DFT results

monoclinic HfO2 (P21/c), N on O's site next to Nb on Hf's site by HSE -> binding energy of the complex (EF = Ev + Eg/2, positive if bound) 0.71 eV, binding energy of the complex (n-type limit, EF = Ec, positive if bound) -0.23 eV, binding energy of the complex (neutral pair from neutral constituents, positive if bound) 2.88 eV